DFT results

Formula  Symmetry  Method  Result
tetragonal Hf2TiO6  P42/mnm  DFT (r2SCAN)  formation enthalpy -3.59 eV/atom
orthorhombic Sr3MgO4  Amm2  the RPA on formation and cohesion (on r2SCAN's orbitals)  E_coh (RPA) 4.84 eV/atom; E_f (RPA) -2.86 eV/atom